1. Zn15Os(CO3)16 in R-3: DFT (r2SCAN) enthalpy of formation -1.51 eV atom⁻¹
2. W2CoSn in I4/mmm: DFT (r2SCAN) enthalpy of formation 0.17 eV atom⁻¹